Simulation summary

compound & system & theory & remark & segregation energy to the free surface, referenced to a substitutional solute in bulk Cu, most favourable site on either fracture surface (negative favours segregation) [eV] \\
\hline
Mn at the Σ13 (431)[-111] symmetric tilt grain boundary in fcc Cu & one solute atom per 0.98 nm² & DFT (r2SCAN) & not checked against measurements & -0.19 \\